Calculated properties

Task: estimate the harmonic transition-state theory on optB88-vdW//rev-vdW-DF2 result for the reaction NH3* → NH2* + H* on Mo(321) precovered with 1.2 PhEt per nm² (1.67 nm² cell, PhEt: ethylbenzene) (remark: the same calculation in rev-vdW-DF2 missed its lab check on clean surfaces' barriers).
Answer: log10 of the rate constant of the forward reaction in s⁻¹ at 200 °C 7.2, log10 of the rate constant of the forward reaction in s⁻¹ at 300 °C 8.0, log10 of the rate constant of the forward reaction in s⁻¹ at 400 °C 8.5 and common logarithm of the rate constant of the back reaction in s⁻¹ per site, at 300 °C and unit coverages -4.7